DFT results

Formula, Symmetry, Case, Theory, Remark, Principal ⁶⁹Ga hyperfine value (smallest in size) [MHz], Principal ⁶⁹Ga hyperfine value (middle in size) [MHz], Principal ⁶⁹Ga hyperfine value (largest in size) [MHz]
beta-Ga2O3, C2/m, "Re on Ga's site, charge +2, spin 1, on the Ga site with 6 O at a mean 2.00 Å, about C1 symmetry, nucleus: Ga with 4 O at 1.81 to 1.90 Å, 3.42 Å from the atom with the most spin", HSE06, the isotropic part lacks core polarization, 14.9, 15.0, 19.9
wurtzite GaN, P63mc, "Mg on Ga's site next to Mn on Ga's site, charge -1, spin 2, about Cs symmetry, nucleus: Ga with 4 N at 1.93 to 1.95 Å, 3.18 Å from the atom with the most spin, mean of 2 alike", HSE06, the isotropic part lacks core polarization, 12.7, 13.6, 15.8